Calculated properties

La2 O12 Re1 Sb2 V1 (space group P2_1/m) / r²SCAN / crystal density 5.06 g cm⁻³ / E_compound − E_competing phases 75 meV per atom / cohesion energy 5.71 eV per atom
N8 Si6 Sr1 (space group Pmn2_1), neutral missing Si atom / r²SCAN / net magnetic moment of the vacancy supercell relative to the pristine supercell 0.00 Bohr magnetons
lithium copper antimonide LiCu4Sb (space group F-43m) / r²SCAN / magnetic moment 0.00 μB per atom
CsAgZrS3 (space group P21/m) / r²SCAN / mean atomic volume 26.4 A^3/atom
CsMgAs (space group P4/nmm) / r²SCAN / crystal density 4.14 g cm⁻³ / E_compound − E_competing phases -137 meV per atom / cohesion energy 2.59 eV per atom
Sr2ScAsO6 (space group Fm-3m), neutral O vacancy / r²SCAN / net magnetic moment of the vacancy supercell relative to the pristine supercell 0.00 Bohr magnetons
Ag2CdSiTe3Se (space group Cm) / G0W0 with spin-orbit coupling / computed energy band gap 1.14 eV
bismuth ruthenium oxide BiRu3O9 (space group R-3) / r2SCAN+rVV10 / shear modulus 40 GPa / elastic modulus 103 GPa
Ti3Ru2Pb2 (space group I4/mmm) / r²SCAN (remark: the magnetic order is undecided) / magnetic moment 0.19 μB per atom
B6 In5 O18 Os1 (space group P-3) / HSE06 / computed energy band gap 2.26 eV
Ge1 Mo1 O4 (space group P2/c), (110) face / r2SCAN+U / IP 6.87 eV
Ca7 Ge1 Mn8 Nb8 O48 Y8 (space group P1) / r²SCAN / B_0 152 GPa
rubidium yttrium hafnium oxide RbY3Hf2O9 (space group P2_1) / r2SCAN+rVV10 / mean atomic volume 14.0 A^3/atom
Hf3 N2 Te1 (space group P6_3/mmc) / r²SCAN / B_0 190 GPa
La6TcO12 (space group R-3) / r²SCAN / crystal density 6.15 g cm⁻³ / cohesion energy 6.64 eV per atom
brucite magnesium hydroxide, (0001) face / r²SCAN / surface formation energy 0.17 J/m2